Calculated properties

- P42/nmc tetragonal Hf₀.₅Zr₀.₅O₂ containing 12.5% cerium on the metal sites, -2% biaxial strain relative to the polar phase's (111) plane, lowest-energy orientation for this phase, one Hf₁₄Zr₁₄Ce₄O₆₄ SQS cell: r²SCAN+rVV10 (remark: the tetragonal cell is distorted, and is tetragonal only on average) average Born effective charge of Ce 5.41 e, average Born effective charge of Hf 5.30 e, average Born effective charge of Zr 5.43 e, average Born effective charge of O -2.69 e
- Ce:HfO₂ (monoclinic P21/c, 12.5% cation substitution, dopants clustered on adjacent sites), fully relaxed Hf₂₈Ce₄O₆₄ supercell: r²SCAN+rVV10 average Born effective charge of Ce 5.47 e, average Born effective charge of Hf 5.21 e, average Born effective charge of O -2.62 e